Computed values

formula & case & functional & kinetic energy of AlF along the surface normal at t = 13.76 fs [eV] & kinetic energy of AlF along the surface normal at t = 28.19 fs [eV] & kinetic energy of AlF along the surface normal at t = 44.61 fs [eV] & kinetic energy of AlF along the surface normal at t = 70.34 fs [eV] & kinetic energy of AlF along the surface normal at t = 119.37 fs [eV] & kinetic energy of AlF along the surface normal at t = 168.41 fs [eV] \\
\hline
clean Al(111) surface after addition of 10.9 F/nm² & recoil ejection of AlF from the surface, kick along the outward normal to the group AlF as a whole with ligands that it shared with its neighbours, which has 6 Al-Al and 1 F-Al bonds to the surface and whose Al lies 4.28 Å below the highest atom, 0.83 nm² cell at 0 K, one trajectory after a recoil of 4.375 eV & r²SCAN molecular dynamics & 3.48 & 2.36 & 1.42 & 0.50 & 0.17 & 0.27 \\